Computed values

- ScTiZr$_{6}$Cu$_{4}$ [No. 107]: DFT-PBEsol bulk modulus 114 GPa
- VGeSb [I4mm], on the lattice of VGeAs: PBEsol+DMFT largest lasting moment of a d shell in the paramagnet 0.155 μB, largest instantaneous moment of a d shell 1.850 μB, mass enhancement of the quasiparticles 1.209
- Sn$_{5}$SiGe$_{2}$ [No. 8]: DFT-r2SCAN mean distance from Si to its 4 nearest neighbours 2.616 Å, mean distance from Sn to its 4 nearest neighbours 2.730 Å
- IrCuAl$_{2}$ [No. 225]: HISS density of states within about 0.2 eV of the Fermi level 0.279 states/eV per atom, mean Fermi velocity 10.52 10⁵ m/s, shear modulus (Hill average) 61.93 GPa, Young's modulus (Hill average) 167.5 GPa, elastic constant C11 219.6 GPa, elastic constant C12 174.1 GPa
- Au$_{4}$Co$_{3}$ [No. 139]: DFT-r2SCAN (remark: doubtful: it relaxed to a cell whose proportions differ from the given one's by over 8%) formation energy 0.11 eV per atom
- AgIn$_{3}$Sb$_{2}$Te$_{2}$ [No. 115], +2% biaxial strain in the (001) plane: DFT-PBEsol volume 34.3 Å³ per atom
- Pb$_{2}$CrO$_{4}$ [No. 139], on the lattice of Ba2CrO4: DFT-PBEsol (remark: without LO-TO splitting) highest zone-center phonon frequency 439 cm⁻¹
- ScTiFe$_{2}$Re$_{2}$ [No. 44]: DFT-r2SCAN (remark: doubtful) density of states within about 0.4 eV of the Fermi level 0.664 states/eV per atom, spin polarisation near the Fermi level 17.26 %, highest zone-centre vibration of the computed cell 339.8 cm⁻¹, largest spin moment on one atom 2.549 μB
- LiAg$_{3}$I$_{4}$ [No. 121], +3% biaxial strain in the (001) plane, other dimensions held: DFT-HSE06 calculated smallest direct gap 3.020 eV
- 1T-platinum ditelluride, +1% uniaxial strain along [11-20]: DFT (LDA) lowest optical phonon at the zone centre (negative if imaginary) 100.2 cm⁻¹
- CuMgPtSb [No. 216]: r²SCAN+SOC formation energy -0.24 eV per atom
- HfZr$_{2}$O [No. 65]: DFT-r2SCAN formation energy -1.49 eV per atom